| Compound | Symmetry | Case | Theory | Remark | Result |
|---|---|---|---|---|---|
| HP3-silicon disulfide | - | Li_Si, 1 out of 8 | PBEsol | - | total magnetic moment per cell 1 Bohr magnetons; maximum spin magnetic moment on a single atom 0.252 Bohr magnetons |
| tantalum pentoxide | Cmmm | Mo_Ta, 12.5% Mo doping | DD-RSH-CAM | - | total magnetic moment per cell 1 Bohr magnetons; maximum spin magnetic moment on a single atom 0.559 Bohr magnetons |
| RbYTl2Cl6 | R3 | neutral Cu_i, 30-atom supercell | PBEsol | doubtful | total magnetic moment per cell 0.333 Bohr magnetons; maximum spin magnetic moment on a single atom 0.044 Bohr magnetons |
| KLi2F3 | I4/mmm | neutral F vacancy (4-fold site), 54-atom cell | mBEEF | - | total magnetic moment per cell 1 Bohr magnetons; maximum spin magnetic moment on a single atom 0.016 Bohr magnetons |
| wolframite indium tantalate | - | Ir_Ta, 1 out of 4 | LDA | - | total magnetic moment per cell 2 Bohr magnetons; maximum spin magnetic moment on a single atom 1.021 Bohr magnetons |
| picotpaulite (Fe2TlS3) | - | neutral V_S (4-fold site), 24-atom supercell | PBEsol | doubtful: the cells may be in different spin or electronic states, so their differences needn't come from the stated change | total magnetic moment per cell 3.929 Bohr magnetons |
| cadmium cyanamide | R-3m | Ge_N, 3.85% Ge doping | SOGGA11 | - | total magnetic moment per cell 1 Bohr magnetons; maximum spin magnetic moment on a single atom 0.196 Bohr magnetons |
| BaSn3O4 | P-62c | Bi_Sn, 1 out of 12 | r2SCAN+rVV10 | - | total magnetic moment per cell 1 Bohr magnetons; maximum spin magnetic moment on a single atom 0.105 Bohr magnetons |
| In4Al3P7 | R3m | neutral Al vacancy (site 2 of 3), 42-atom cell | r²SCAN | doubtful: the moment doesn't fit the electron count, so bands are partly filled on this k-mesh | total magnetic moment per cell 0.875 Bohr magnetons; maximum spin magnetic moment on a single atom 0.094 Bohr magnetons |
| β-lead dioxide | - | Sc_Pb, 1 out of 8 | LDA+U | doubtful | total magnetic moment per cell 0.012 Bohr magnetons; maximum spin magnetic moment on a single atom 0.002 Bohr magnetons |
| SO3 | P21/c | Cu substituting for S, 12.5% Cu | r²SCAN | - | total magnetic moment per cell 3 Bohr magnetons; maximum spin magnetic moment on a single atom 1.137 Bohr magnetons |
| LiTaF6 | R-3 | Zn substituting for Li, 1 in 4 | AM05 | - | total magnetic moment per cell 1 Bohr magnetons; maximum spin magnetic moment on a single atom 0.259 Bohr magnetons |
| CuZn3InS5 | P1 | Cl substituting for S (site 2 of 10), 5% Cl | PBEsol | doubtful: the moment doesn't fit the electron count, so bands are partly filled on this k-mesh | total magnetic moment per cell 0.750 Bohr magnetons; maximum spin magnetic moment on a single atom 0.168 Bohr magnetons |
| HfMnO4 | P2/c | N substituting for O (next to 2 Hf and 1 Mn), 1 in 16 | PBEsol+U | not the ground state; doubtful | total magnetic moment per cell 11 Bohr magnetons; maximum spin magnetic moment on a single atom 2.958 Bohr magnetons |
| Rb3TaS2Se2 | Fmm2 | neutral V_Rb (next to 4 S and 2 Se), 32-atom supercell | PBEsol | doubtful | total magnetic moment per cell 0.160 Bohr magnetons; maximum spin magnetic moment on a single atom 0.028 Bohr magnetons |
| CsRbLa2O4 | P-6m2 | Sr substituting for La, 1 in 8 | TASK | - | total magnetic moment per cell 1.03 Bohr magnetons; maximum spin magnetic moment on a single atom 0.128 Bohr magnetons |
| ZnSnSb2 | I-42d | Nb substituting for Sn, 1 in 8 | r²SCAN | - | total magnetic moment per cell 1 Bohr magnetons; maximum spin magnetic moment on a single atom 0.860 Bohr magnetons |
| Mg3HgS4 | Cmmm | P_S (next to 2 Hg and 4 Mg), 1 out of 16 | r2SCAN+D4 | doubtful: the moment doesn't fit the electron count, so bands are partly filled on this k-mesh | total magnetic moment per cell 0.556 Bohr magnetons; maximum spin magnetic moment on a single atom 0.119 Bohr magnetons |
| Ca2BiTaO6 | R-3 | Sn_Bi, 1 out of 4 | HSE06 | doubtful | total magnetic moment per cell 0.000 Bohr magnetons; maximum spin magnetic moment on a single atom 0.000 Bohr magnetons |
| Ga8P7As | P3m1 | neutral P vacancy (site 6 of 7), 48-atom cell | PBEsol | doubtful | total magnetic moment per cell 0.247 Bohr magnetons; maximum spin magnetic moment on a single atom 0.028 Bohr magnetons |
| CsHgAlF6 | P312 | neutral Cs_i, 27-atom supercell | LDA | - | total magnetic moment per cell 0.993 Bohr magnetons; maximum spin magnetic moment on a single atom 0.368 Bohr magnetons |
| calcium fluoride | P-62m | neutral V_F (11-fold site), 54-atom supercell | r2SCAN+D3(BJ)-ATM | - | total magnetic moment per cell 1 Bohr magnetons; maximum spin magnetic moment on a single atom 0.031 Bohr magnetons |
| ZnWO4 | P2/c | V substituting for Zn, 1 in 4 | N12 | - | total magnetic moment per cell 3 Bohr magnetons; maximum spin magnetic moment on a single atom 2.160 Bohr magnetons |
| K2Zn3O4 | C2/c | neutral V_Zn (site 1 of 2), 36-atom supercell | PBEsol | doubtful: the moment doesn't fit the electron count, so bands are partly filled on this k-mesh | total magnetic moment per cell 1.691 Bohr magnetons; maximum spin magnetic moment on a single atom 0.162 Bohr magnetons |
| TeSO4 | Cc | N_O (site 2 of 4), 1 out of 16 | r2SCAN+rVV10 | - | total magnetic moment per cell 1 Bohr magnetons; maximum spin magnetic moment on a single atom 0.188 Bohr magnetons |
| stannite Cu2HgGeS4 | I-42m | As substituting for Hg, 1 in 4 | GAM | doubtful | total magnetic moment per cell 0.184 Bohr magnetons; maximum spin magnetic moment on a single atom 0.050 Bohr magnetons |
| carlfriesite (CaTe3O8) | - | P_O (site 2 of 4), 1 out of 16 | MGGAC | - | total magnetic moment per cell 1.002 Bohr magnetons; maximum spin magnetic moment on a single atom 0.343 Bohr magnetons |
| zircon-type lutetium orthovanadate | I4_1/amd | Ti_Lu, 1 out of 6 | r2SCAN+rVV10 | - | total magnetic moment per cell 1 Bohr magnetons; maximum spin magnetic moment on a single atom 0.728 Bohr magnetons |
| Ba4Ta2O9 | P6_3/m | Hf_Ba (site 2 of 3), 1 out of 8 | MS0 | doubtful | total magnetic moment per cell 0.500 Bohr magnetons; maximum spin magnetic moment on a single atom 0.112 Bohr magnetons |
| ZrMo2O8 | P-3m1 | Cu substituting for Mo, 16.7% Cu | LDA | - | total magnetic moment per cell 5 Bohr magnetons; maximum spin magnetic moment on a single atom 1.440 Bohr magnetons |
| CsGaSe2 | C2/c | neutral V_Ga, 32-atom supercell | r²SCAN | - | total magnetic moment per cell 1 Bohr magnetons; maximum spin magnetic moment on a single atom 0.250 Bohr magnetons |
| rh-indium oxide | - | Ir_In, 1 out of 12 | AM05 | - | total magnetic moment per cell 0.067 Bohr magnetons; maximum spin magnetic moment on a single atom 0.048 Bohr magnetons |